DFT results

We ran PBEsol on trigonal NiSiN2 (P3m1) ([11-20], [0001] shear strain component = +1.5%) and found that its N(EF) is 0.602 states/eV per atom, its Fermi velocity averaged over the Fermi surface is 2.552 10⁵ m/s, its total energy per atom referenced to zero strain is 0.432 meV/atom and its shear component of the stress tensor is 0.904 GPa.
When orthorhombic ordered W0.5Mo0.5N (Pmm2) (+1.5% biaxial strain parallel to (010)) is calculated with LDA, the N(EF) is 0.554 states/eV per atom and the Fermi velocity averaged over the Fermi surface is 5.086 10⁵ m/s.
When NaS (F-43m) is calculated with r2SCAN, the N(EF) is 3.656 states/eV per atom and the Fermi velocity averaged over the Fermi surface is 1.204 10⁵ m/s.
We ran PBEsol on monoclinic intermetallic Tl5Ga3 (C2/m) and found that its N(EF) is 0.506 states/eV per atom.
When ThCr2Si2-type BaNi2As2 (+1.5% biaxial strain parallel to (001)) is calculated with LDA, the N(EF) is 0.719 states/eV per atom, the total energy per atom referenced to zero strain is 2.966 meV/atom and the average in-plane stress (σxx + σyy)/2 (tensile > 0) is 1.567 GPa.
When cubic lanthanum nitride (Fm-3m) (lattice fixed to that of InN) is calculated with rev-vdW-DF2, the N(EF) is 0.378 states/eV per atom and the Fermi velocity averaged over the Fermi surface is 7.005 10⁵ m/s.
We ran PBE+D3(BJ) on trigonal WVS2Te2 (P3m1) and found that its N(EF) is 0.277 states/eV per atom, its spin polarization near EF is -50.93 % and its maximum local spin moment is 0.644 Bohr magnetons.
We ran PBEsol on rhombohedral Al2PBi (R-3m) (lattice fixed to that of Al2PSb) and found that its N(EF) is 0.384 states/eV per atom and its Fermi velocity averaged over the Fermi surface is 9.791 10⁵ m/s.
We ran PBE on hcp titanium and found that its N(EF) is 0.946 states/eV per atom.
We ran PBE on cubic LiAuSb (lithium gold antimonide) (F-43m) ([110] axis strained by +3%, remaining dimensions unchanged) and found that its N(EF) is 0.453 states/eV per atom, its Fermi velocity averaged over the Fermi surface is 7.476 10⁵ m/s, its total energy per atom referenced to zero strain is 3.951 meV/atom and its σ_uniaxial (tensile > 0) is 1.971 GPa.
We ran PBE on cubic hafnium nitride (F-43m) and found that its N(EF) is 0.322 states/eV per atom and its energy relative to the P63/mmc phase is 247.7 meV/atom.
When tetragonal Ca2TiCrO6 (calcium titanium chromium oxide) (P4/mmm) is calculated with PBEsol, the N(EF) is 0.312 states/eV per atom, the spin polarization near EF is 93.61 % and the maximum local spin moment is 1.469 Bohr magnetons.
When cubic intermetallic NbCo2 (Fd-3m) is calculated with WC, the N(EF) is 1.480 states/eV per atom.
When monoclinic TiNbGeSi3 (C2) ([100] axis strained by +1%, remaining dimensions unchanged) is calculated with PBEsol, the N(EF) is 0.251 states/eV per atom, the total energy per atom referenced to zero strain is 1.538 meV/atom and the σ_uniaxial (tensile > 0) is 3.428 GPa.
As measured, MnTe (NiAs type, P63/mmc) has an ordered moment of 5 μB (for Mn). We ran PBE on cubic manganese telluride (Fm-3m) (remark: not the ground state) and found that its N(EF) is 0.754 states/eV per atom, its Fermi velocity averaged over the Fermi surface is 5.225 10⁵ m/s, its spin polarization near EF is -34.93 % and its maximum local spin moment is 4.007 Bohr magnetons.
When Ba2HgFeS4 (P4/mmm) (-0.5% biaxial strain in the (110) plane) is calculated with PBEsol, the N(EF) is 0.307 states/eV per atom, the spin polarization near EF is -74.74 %, the maximum local spin moment is 2.711 Bohr magnetons, the total energy per atom referenced to zero strain is 0.342 meV/atom and the average in-plane stress (σxx + σyy)/2 (tensile > 0) is -0.378 GPa.